First-principles data

NbMoN2 [P-6m2], neutral Nb vacancy, 36-atom cell, from the pure elements / DFT-HSE06 (remark: doubtful: it includes the strain energy of another functional's geometry) / defect formation energy 1.19 eV
monoclinic Ti3InN(010) surface [C2/m], 6.2 Å slab / DFT-r2SCAN / mean distance to the nearest neighbour 2.197 Å / distance between the film's outermost nuclei 4.556 Å / shortest distance between two atoms 1.959 Å